Calculated properties

* a-SiO2 terminated by OH at an areal density of 4.1 nm⁻², band of the Si-O stretch of OH bonded to Si (mixed with the bend of OH bonded to Si; motion of the slab's own bonds; the higher in wavenumber of 2 such; one mode per cell) at the reacting site after the step O-H* + SiH3(NiPr2) → O-SiH3* + HNiPr2, computational cell 1.5 nm² in area: r2SCAN+rVV10 (remark: one small patch, and a learned potential made the glass; the product may have lower forms) average length of the stretching bonds 1.592 Å, Cartesian force constant of the bonded pair projected onto the bond axis 32.6 eV/Å², contrib. of named motion to band 37 %